Simulation summary

- clean (110) surface of molybdenum, C atom (in C4H4S; bonded to H and C, and to 3 Mo of the surface) of reacted thiophene (rearranged), coverage 0.89 × 10¹⁴ cm⁻²: r2SCAN ΔSCF on r2SCAN+rVV10 geometries (remark: not checked against measurements; other products may be lower) core-level C 1s binding-energy shift (relative to C bonded to H, C and S in gaseous thiophene, after adding the adsorbate-free surface's work function) -2.29 eV, initial-state part of the C 1s shift (relative to C bonded to H, C and S in gaseous thiophene, after adding the adsorbate-free surface's work function) 0.98 eV, final-state (screening) part of the C 1s shift (relative to C bonded to H, C and S in gaseous thiophene, after adding the adsorbate-free surface's work function) -3.27 eV
- La/N co-doped SrTiO3 perovskite (1 La replacing Sr and 1 N replacing O per 4 f.u.), stress-free P1 cell, most stable ordering found, pseudocubic frame with a ≤ b ≤ c, single-domain state at 0 K, strain held fixed: PBEsol (remark: the same calculation in r2SCAN+rVV10 missed its lab check; the cell is polar, so this may be a frozen ferroelectric's response; omits the quantum motion that keeps real SrTiO3 non-polar) lowest eigenvalue of ε(0) 120, middle eigenvalue of the static dielectric tensor 189, static relative permittivity εr (maximum principal value) 266
- gaseous InH2Br, name: bromodihydridoindium: ωB97X-D3(BJ) Hirshfeld atomic charge of In 0.51 e, charge on each hydrogen atom by Hirshfeld partitioning -0.12 e, Hirshfeld atomic charge of Br -0.27 e
- the reaction CH2CHCHCH* + O* → CHCHCHCH* + OH* on Ru(0001): rev-vdW-DF2 d(C–H) at the transition state for the bond being cleaved 1.57 Å, length of the forming H-O bond in the transition state 1.29 Å, magnitude of the TS imaginary frequency with the slab atoms held fixed 1605 cm⁻¹, transition-state net Bader charge of the adsorbate -1.39 e, zero-point energy correction to the forward activation energy -0.18 eV